Crystal  Symmetry  Case  Functional  Result
cubic Rh₂CoGa  No. 225  transition: Curie  PBE linear response  Curie-Weiss temperature from linear response 780 K; magnon bandwidth from linear-response theory 168 meV
BaCrTe2  Cmcm  transition: Néel  r2SCAN linear response  Curie-Weiss temperature from linear response -461 K; magnon bandwidth from linear-response theory 71 meV; linear-response magnon speed 31.5 km s⁻¹